Crystal & Symmetry & Case & Functional & Remark & Ionization energy [eV] \\
\hline
YVO3 & Pnma & (100) surface, ending in 2 O over Y, from the bulk band edges & HSE & - & 4.98 \\
Cu$_2$VO$_3$(PO$_4$) & Cm & (010) slab, terminated by Cu over 2 O, from the bulk band edges & HSE & - & 8.73 \\
NiSc$_7$Br$_{12}$ & R-3 & (31-42) slab, terminated by Sc over NiSc$_5$Br$_{12}$, from the bulk band edges & HSE & - & 4.02 \\
α-Cu$_3$(AsO$_4$)$_2$ & P2$_1$/c & (100) slab, terminated by Cu over a half-occupied layer of O and O, from the bulk band edges & HSE & - & 7.48 \\
U2PdS4 (111) & Fdd2, no. 43 & top layer a half layer of U, then PdS, from the bulk band edges & r²SCAN & - & 3.68 \\
FeNbO$_4$ & C2/m & (010) slab, terminated by FeNbO$_4$ over FeNbO$_4$, from the bulk band edges & r2SCAN+U & - & 7.06 \\
K$_2$NaGaP$_2$ & Ibam & (011) slab, terminated by P over K, from the bulk band edges & r2SCAN+rVV10 & - & 3.97 \\
orthorhombic BaGeO$_3$ & - & (100) slab, terminated by Ge over Ba$_2$O$_6$, from the bulk band edges & r²SCAN & - & 6.18 \\
Rb$_3$Er(PO$_4$)$_2$ & P-3m1 & (0001) slab, terminated by a half-occupied layer of Rb over O, from the bulk band edges & r²SCAN & 4f levels left out & 5.13 \\
Na$_5$MnO$_4$ & Pmn2$_1$ & (010) slab, terminated by 2 Na over Na, from the bulk band edges & HSE & - & 3.30 \\
Sb$_2$S$_3$ & C2/m & (20-1) slab, terminated by Sb over Sb and S, from the bulk band edges & HSE & - & 5.40 \\
hexagonal perovskite Ba$_5$Ta$_4$O$_{15}$ & - & (0001) slab, terminated by Ba over 3 O, from the bulk band edges & HSE & - & 5.84 \\